1. NaSrP in P-62m: GW (G0W0@r2SCAN) theoretical Eg 2.48 eV
2. BaSrZrNbO6 in R-3, #148: DFT-HSE06 theoretical Eg 2.03 eV
3. BiScTeO6 in P-31c: DFT-HSE06 theoretical Eg 3.47 eV
4. Al3BO6 in P2_1/m, #11: DFT-HSE06 theoretical Eg 6.57 eV
5. TiAs2O7 in P2_1/c, #14: DFT-HSE06 theoretical Eg 4.86 eV
6. ScGeSe3 in R-3: HSE06+D3 theoretical Eg 1.76 eV
7. BaSr3Te2Se2 in P4/nmm, #129: HSEsol theoretical Eg 2.05 eV
8. Ni8AgBe3Si4 in Pm-3m, #221: DFT-r2SCAN theoretical Eg 0.00 eV
9. Mg7Ti10N18 in C2: DFT-HSE06 theoretical Eg 1.31 eV
10. BaMgSbF in P4/nmm, #129: DFT-HSE06 theoretical Eg 1.75 eV
11. BaCH4 in Pnma, #62: G0W0 with spin-orbit coupling theoretical Eg 4.70 eV
12. CsRbS in Pnma, #62: DFT-HSE06 theoretical Eg 3.28 eV